{"formula": "GeSn", "sg": "F-43m", "case": "P replacing Ge (P_Ge), dopant: P, 6.25%", "xc": "PBE+D3", "density of states N(E) averaged over approximately E_F ± 0.4 eV [states/eV per atom]": 0.133}
{"formula": "B4NbY", "sg": "Pmmm", "case": "neutral Nb vacancy defect (Vac_Nb), 24 atoms/cell", "xc": "DFT-PBEsol", "density of states N(E) averaged over approximately E_F ± 0.4 eV [states/eV per atom]": 0.228}